When B2 SrCd (110) (film thickness 16.9 Å) is calculated with r²SCAN, the γ_surf is 0.58 J/m². We ran LDA on PdAuSn2 (11-20) in P-3m1, trigonal (film thickness 8.3 Å) (remark: doubtful: it includes the strain energy of another functional's geometry) and found that its γ_surf is 1.14 J/m². When NaNCO (11-20) in R3m, rhombohedral (film thickness 5.2 Å) is calculated with SevenNet-0 (machine-learned potential), the γ_surf is 0.21 J/m². We ran GGA-PBEsol on Al2AsSb (11-20) in R3m, rhombohedral (film thickness 4.2 Å) (remark: doubtful: it includes the strain energy of another functional's geometry) and found that its γ_surf is 0.59 J/m². We ran PET-OMat-S (machine-learned potential) on rhodium ditelluride (100) in Pnnm, orthorhombic (film thickness 8.1 Å) and found that its γ_surf is 0.76 J/m². When In5P4As (100) in Imm2, orthorhombic (film thickness 4.2 Å) is calculated with GGA-PBE, the γ_surf is 0.44 J/m². When Pt2Mo-type VNi2 (100) (film thickness 5.0 Å) is calculated with rev-vdW-DF2 (remark: doubtful: it includes the strain energy of another functional's geometry), the γ_surf is 2.93 J/m². When the (010) surface of TiHf2NbC4 in C2/m (7.9 Å film) is calculated with PET-MAD-S 1.6 (machine-learned potential), the γ_surf is 3.80 J/m². We ran GGA-PBEsol on CdZnF4 (100) in Cmmm, orthorhombic (film thickness 13.9 Å) and found that its γ_surf is 0.52 J/m². When In3Al2As2Sb3 (11-20) in R3m, rhombohedral (film thickness 6.7 Å) is calculated with revPBE+D3(BJ) (remark: doubtful: it includes the strain energy of another functional's geometry), the γ_surf is 0.72 J/m². We ran GGA-PBEsol on IrNiSi2 (110) in Pmm2, orthorhombic (film thickness 6.7 Å) and found that its γ_surf is 1.37 J/m². When the (11-20) surface of SrCdF4 in R-3m (4.0 Å film) is calculated with GGA-PBEsol, the γ_surf is 0.42 J/m².